Simulation summary

| Crystal | Case | Functional | Remark | Bader charge of the Hf atom [e] | Total Bader charge of the ligands [e] | Outward displacement of the Hf atom [Å] | Length of the Hf atom's shortest bond to the surface [Å] | Number of the Hf atom's remaining bonds to the surface |
|---|---|---|---|---|---|---|---|---|
| amorphous HfO2 with 6.7 F per nm² | top Hf atom (originally bonded to 5 F and 1 O) carrying 3 Me2amd (the surface has 3 F fewer; Me2amd = N,N'-dimethylacetamidinate), 1.19 nm² cell | r²SCAN+rVV10 | a state may be metastable; crowded by its periodic images; one patch of a glass that a learned potential made; the surface is metastable, as it has a lower form | 2.67 | -1.84 | 0.17 | 1.95 | 3 |